Calculated properties

La-Ni-Au compound La3Ni2Au [#123]
functional: MACE-MPA-0 (machine-learned potential)
formation energy: -0.4 eV per atom

ordered MgSe0.25Te0.75 [#160]
functional: rSCAN
remark: doubtful: it includes the strain energy of another functional's geometry
formation energy: -1.1 eV per atom